Formula; Case; Functional; Remark; Result
reaction Rh(EtCp)(cod)* → Rh(cod)* + (EtCp)* on Rh(211) precovered with 7.9 NH per nm²; 1.78 nm² cell, cod: 1,5-cyclooctadiene; r2SCAN+rVV10//rev-vdW-DF2; "the same calculation in rev-vdW-DF2 missed its lab check on clean surfaces' barriers; the clean surface was searched harder than the layer; only an estimate, as no saddle converged; the slab's lower magnetic state isn't used; it binds differently on the clean surface"; ETS(covered) − ETS(clean), both relative to the gas phase 2.98 eV
the first intermediate in the aqueous cleavage of the Ge-O bond of Ge(OH)3-OSiH3 (a cluster model of SiGe's oxide) by acid hydrolysis with H3O⁺; "4 further explicit waters, etchant at 1 mol/L, associative path; at this point: adduct"; ωB97M-V/SMD//B3LYP-D4; -; "Ge-O Wiberg bond order (bond to the leaving group) 0.61; intrinsic atomic orbital partial charge on the central germanium atom 1.74 e; charge of the departing O atom in the intrinsic atomic orbital basis -0.98 e"
hydroxylated α-Al2O3(0001), with 15.3 bridging OH per nm²; reaction O-H* + PCl3 → O-PCl2* + HCl (first ligand exchange), 1.37 nm² cell; r2SCAN+rVV10; this method missed its lab check on barriers; "activation energy Ea measured from the adsorbed state 0.72 eV; ETS relative to the separated reactants 0.13 eV; reverse activation energy relative to the adsorbed products 1.26 eV; largest energy rise from any state to any later state along the reaction coordinate, including product desorption 0.72 eV"
In-Ga-Zn oxide (amorphous, 2:3:1 metal atomic ratio); "Zn atom (with a share of the trapped electrons; neighbours O at 1.94, 1.99 and 2.00 Å; nearest metal In at 2.82 Å; 3.69 Å from the defect) at interstitial H (charge -1; as a hydroxyl; nearest metals Ga at 2.5 Å, In at 2.7 Å, In at 2.8 Å, In at 3.0 Å and Ga at 3.0 Å)"; LAK on r2SCAN geometries; "such values missed their lab check; a learned potential made the glass; it may ionize in a larger cell; metals trap two of the electrons, and in HSE06 such forms are almost never as stable as charge +1"; "C_Q(⁶⁷Zn) 23.7 MHz; EFG asymmetry parameter η 0.55"
rock-salt (B1) MgO in which 4 Mg are replaced by Ga and 2 Mg are removed, per 16 formula units; lowest-energy arrangement found, stress-free relaxation, SG C2/m, pseudocubic axes chosen so a ≤ b ≤ c, single domain at 0 K with strain fixed; DFT-LDA; "the same calculation in r2SCAN+rVV10 missed its lab check; r2SCAN+rVV10 misses the rise in permittivity seen in real (Be,Mg)O films"; "mean zero-frequency dielectric permittivity ε(0) 13.9; total (electronic + ionic) dielectric constant along a 10.4; static dielectric tensor component εbb 10.8; static relative permittivity along the c axis 20.6"
tetragonal strontium titanate; vanadium atom occupying a Ti lattice site, spin-polarized, total moment 1 μB at charge state 0 and 2 μB at charge state -1; HSE06 hybrid DFT; "depends on the cell's size; may include a distortion of the host itself"; "mass-weighted displacement ΔQ between charge states 0 and -1 2.14 amu^½ Å; max. atomic displacement, 0/-1 0.19 angstrom"
isolated system of one neutral lanthanum atom and one neutral lead atom; lowest state found, E(AB) − E(A) − E(B); scalar-relativistic CCSD(T); not checked against measurements; "interaction potential at an internuclear distance of 0.45 Å 6777.6 eV; interaction potential at an internuclear distance of 0.5 Å 4928.9 eV; interaction potential at an internuclear distance of 0.6 Å 2722.5 eV; interaction potential at an internuclear distance of 0.7 Å 1580.1 eV; interaction potential at an internuclear distance of 0.9 Å 608.3 eV; interaction potential at an internuclear distance of 1 Å 387.9 eV"
coherently strained Si₀.₅Ge₀.₅ on (001) silicon; "Si atom (bonded to 2 Si at 2.35 to 2.61 Å and 2 Ge at 2.40 to 2.48 Å; 2.0 Å from the defect's centre; 4.6 Å into the Si0.5Ge0.5 from the interface) at a Si vacancy (charge -2; 3.5 Å into the Si0.5Ge0.5 from the interface) in a stack"; PBEsol ΔSCF on HSE06 geometries; "atoms' shifts narrowly missed their lab check; one small model of the interface; the frozen core made Si's shifts 12% too large in test molecules"; "ΔBE (Si 2p, same atom, with defect minus without) -0.58 eV; Si 2p chemical shift due to initial-state effects, relative to the same atom in the defect-free system -0.37 eV; core-hole screening contribution to the Si 2p shift with respect to the same atom in the absence of the defect -0.21 eV"